Calculated properties

| crystal | symmetry | method | average volume per atom [Å³/atom] |
|---|---|---|---|
| Ti₄VGa₃ | I4/mcm, no. 140 | r2SCAN | 16 |
| TlCuF₄ | I4/mcm, no. 140 | r2SCAN | 14 |
| Ruddlesden–Popper Cs₃Pb₂Br₇ | - | r2SCAN+rVV10 | 42 |
| FrAuH₃ | I4/mmm, no. 139 | r2SCAN | 20 |
| Tl₂MnBr₄Cl | P4/mmm, no. 123 | r2SCAN+U+rVV10 | 31 |
| Ca₃LaRh₈ | R3m, no. 160 | r2SCAN | 18 |
| Li₆MgPb₂ | P-3m1, no. 164 | r2SCAN | 19 |
| Ba₃OSeS | P2₁/m, no. 11 | r2SCAN+rVV10 | 34 |